According to r²SCAN, Ga9 Pt2 Y3 in Immm has an energy width of the hyperbolic regime of 0.00 eV, a metric chroma (C*) of 1, a color coordinate L* of 80, a CIELAB a* of 1, a b* (yellowness/blueness) of 0.3 and a smallest principal value of ħω_p of 2.77 eV.